Simulation summary

| Formula | Space group | Functional | Enthalpy of formation [eV/atom] |
|---|---|---|---|
| LiZrNO | Pmmn | SevenNet-l3i5 (machine-learned potential) | -2.06 |